Simulation summary

Pr2O2S (P-3m1)
functional: r2SCAN+rVV10
compression modulus: 115 GPa

TlSnF6 (R-3)
functional: r2SCAN
cell volume per atom: 16.2 Å³/atom

PbAl₂Te₄ (#97)
functional: r2SCAN+rVV10
magnetic moment per atom: 0.00 μB/atom

NdScTe2 (R-3m)
functional: r2SCAN, for the best-conducting or the mean polarisation
remark: above a zero of ε1 at 2.08 eV that is too damped to count
energy ħω_pl of the lowest plasma resonance (highest-conductivity or mean polarisation): 15.85 eV

Ti₂GaGe₃ (#5)
functional: r2SCAN
crystallographic density Dx: 6.67 g/cm^3
formation energy ΔEcp relative to the most competing phases: 76 meV/atom
E_coh per atom: 4.36 eV atom⁻¹
electronic DOS g(EF): 0.50 per eV per atom

zinc-blende BAs, temperature: 300
functional: r2SCAN+rVV10
largest principal value of the r2SCAN BTE lattice thermal conductivity tensor at room temperature: 1424.94 W/(m·K)
direction-averaged phonon thermal conductivity of the isotopically pure crystal at room temperature from the Boltzmann transport equation with r2SCAN: 1670.79 W/(m·K)
relative weight of four-phonon processes in the scattering of heat-conducting phonons at room temperature (r2SCAN Boltzmann transport): 24.0 %
Λ50 at room temperature (phonon BTE, r2SCAN): 1290.8 nm
lattice thermal conductivity along the a axis at room temperature from the Boltzmann transport equation with r2SCAN: 1424.94 W/(m·K)
b-axis κl at room temperature obtained by solving the BTE with the r²SCAN functional: 1424.94 W/(m·K)
experiment: thermal conductivity 1180 W/(m K) (zincblende, single crystal, 298 K, isotopically pure 11B, highest of many spots, time-domain thermoreflectance)

ordered Sn₀.₅Ge₀.₅Te (#186)
functional: phonons at Γ and the response to a field (r2SCAN)
low-frequency dielectric constant used as input to AMSET: 24.3
effective polar optical phonon energy ħω_po: 20 meV

Bi4CoRh3Te4 (R3), temperature: 600, bands: hse06, carriers: holes, doping: 19
functional: AMSET without the carriers' screening of phonons (r2SCAN's bands fitted to HSE06's, with spin-orbit coupling)
relative contribution of polar optical phonons to hole scattering in the pure crystal at 600 K: 80 %
inverse hole lifetime due to polar phonons in the impurity-free crystal at 600 K: 17.6 per ps
AMSET electrical conductivity at 600 K for a hole concentration of 10¹⁹ cm⁻³: 385 S/cm
Seebeck coefficient calculated with AMSET at 600 K and a hole concentration of 10¹⁹ cm⁻³: 327 μV K⁻¹

Sc25Pt4Au21Sn21Sb4 (R3m)
functional: Boltzmann equation in r2SCAN+rVV10
highest-to-lowest directional ratio of lattice thermal conductivity κl at room temperature obtained by solving the BTE with r2SCAN force constants: 1.15
worst-direction phonon thermal conductivity kph at room temperature (Boltzmann transport, r2SCAN): 7.69 W/(m·K)
mean phonon Γ/ω at room temperature (r2SCAN BTE): 0.62 %
average κ_lat (r2SCAN+vdW, 300 K): 8.1 W/(m·K)

ZnTcO3 (R3c)
functional: r2SCAN
cell volume per atom: 10.6 Å³/atom

CsHgScTe₃(130) surface (#63)
functional: r2SCAN
surface energy per unit area: 0.22 J m-2

Sc₉Re₁₂Ir₈N₆ (#149)
functional: r2SCAN
cell volume per atom: 14.0 Å³/atom

La₅CuBi₃(0001) surface (#193)
functional: PBEsol
E_vac − EF: 2.71 eV

PdBe₂ (#166), spin-orbit: if heavy
functional: r2SCAN with the coupling to phonons
linear specific heat coefficient γel (r2SCAN, incl. any SOC correction): 3.00 mJ/(mol K²)

Bi₃Rh₃O₁₁ (#164)
functional: r2SCAN
cell volume per atom: 12.2 Å³/atom

Li₂Hf₆CON₆ (#225)
functional: r2SCAN
magnetic moment per atom: 0.00 μB/atom

ordered W₀.₈₇₅Mo₀.₁₂₅Te₂ (#6)
functional: HSE06
crystallographic density Dx: 8.23 g/cm^3
formation energy ΔEcp relative to the most competing phases: 0 meV/atom

ZnB₄N₄ (#164)
functional: r2SCAN, for the best-conducting or the mean polarisation
photon energy for an interband contribution of 1 to the imaginary permittivity (light polarized along the best-conducting direction or polarization-averaged): 0.38 eV
energy ħω_pl of the lowest plasma resonance (highest-conductivity or mean polarisation): 1.61 eV

Ca3FeSb (Pm-3m)
functional: r2SCAN
heat of formation: 0.06 eV atom⁻¹

BiTeF (#166)
functional: r2SCAN
crystallographic density Dx: 7.42 g/cm^3
formation energy ΔEcp relative to the most competing phases: 109 meV/atom
E_coh per atom: 3.01 eV atom⁻¹

FeCrO₃(012) surface (#33)
functional: r2SCAN+U
remark: may be polar
surface energy per unit area: 1.52 J m-2

SrAlGeO₃(BO₃) (#148)
functional: HSE06
theoretical electronic band gap: 5.72 eV

MgS₂ (#205), temperature: 600, bands: hse06, doping: 21
functional: Boltzmann transport with scattering in proportion to the density of states (r2SCAN's bands fitted to HSE06's, with spin-orbit coupling)
Seebeck coefficient α with DOS-proportional scattering at an n-type doping level of 10²¹ cm⁻³ and 600 K: -94 μV K⁻¹
S (p-type, 10²¹ cm⁻³, 600 K, 1/τ ∝ DOS): 111 μV K⁻¹

CeCmO₄ (#141)
functional: HSE06
theoretical electronic band gap: 1.37 eV